First-principles data

At the LDA level, the (100) facet of tetragonal AuAgCs$_{2}$Cl$_{6}$ in No. 139 (10.8 Å film) shows an electron affinity of 5.28 eV.
According to HSE12s, a substitutional Pb impurity at the Ti site in cubic Rh$_{3}$Ti in No. 221 (1 in 8) has a density of states within about 0.4 eV of the Fermi energy of 0.549 states/eV per atom.